First-principles data

- LaInSeS2 [Pnma]: hybrid DFT (HSE06) calculated direct band gap 2.22 eV
- K3SbSe3S [R3c]: hybrid DFT (HSE06) calculated direct band gap 2.57 eV
- Li2ZnGaAlS5 [P21]: hybrid DFT (HSE06) calculated direct band gap 4.10 eV
- CaMgZnAs2 [P3m1]: hybrid DFT (HSE06) calculated direct band gap 1.51 eV, calculated energy gap including spin-orbit interaction 1.40 eV, theoretical density 4.18 g/cm3, energy above the lowest-energy combination of other phases -2 meV per atom
- CaSn2Te3 [Immm]: hybrid DFT (HSE06) calculated direct band gap 1.02 eV, calculated energy gap including spin-orbit interaction 0.80 eV
- BaO (barium oxide) [P63/mmc]: DFT (r2SCAN) calculated direct band gap 2.53 eV, calculated energy gap including spin-orbit interaction 2.50 eV; vs measured: BaO (Fm-3m): band gap 4.2 eV (single crystal); BaO (NaCl type, Fm-3m): smallest direct gap 3.98 eV (single crystal, 2 K, direct gap at X point)
- Na2Y2B2TeO10 [P21/c]: hybrid DFT (HSE06) calculated direct band gap 5.07 eV
- Ba2Ge5Si3O18 [P-6]: hybrid DFT (HSE06) calculated direct band gap 5.55 eV, calculated energy gap including spin-orbit interaction 5.35 eV, theoretical density 4.42 g/cm3, energy above the lowest-energy combination of other phases 9 meV per atom